Calculated properties

- In$_3$GaP$_2$Sb$_2$ in Pm: DFT-PBEsol density of states within about 0.2 eV of the Fermi level 0.103 states/eV per atom
- InSbTe$_2$ in P4/mmm: DFT-PBEsol (remark: doubtful: the k-mesh, or the interpolation on it, may be too coarse) shear modulus (Hill average) 14.38 GPa, Young's modulus (Hill average) 39.51 GPa, elastic constant C11 65.28 GPa, elastic constant C13 30.75 GPa, elastic constant C33 98.52 GPa
- Zr2MnZn in P4/mmm, at 7.5 GPa: DFT-r2SCAN calculated band gap 0.00 eV
- Y$_6$N$_5$F in C2/m, under biaxial strain of +1% in the (001) plane: optB88-vdW density of states within about 0.4 eV of the Fermi level 0.214 states/eV per atom